compound  system  theory  density of states within about 0.4 eV of the Fermi level [states/eV per atom]
NiAs-type CuSn  Ag_Sn, 1/16 substitution  HISS  0.250